C10H14CrN2NaO8 (C2/c, No. 15)
functional: r²SCAN+rVV10
band-gap shift per unit pressure: -28.0 meV/GPa
theoretical dE_g/d ln V: 0.57 eV
theoretical volume deformation potential of the minimum direct band gap: -0.64 eV
relative change in magnetic moment per unit volumetric strain, (dM/M)/(dV/V): 0.02
modulus of hydrostatic compression: 20.4 GPa